Simulation summary

crystal & symmetry & case & method & cell volume per atom [Å³/atom] \\
\hline
CoRhTa & P63/mmc, No. 194 & +3% equibiaxial strain in (0001) & r²SCAN & 14 \\